Simulation summary

CaCdCl4 (P2/m, #10)
functional: PBE+D4
heat of formation: -1.87 eV per atom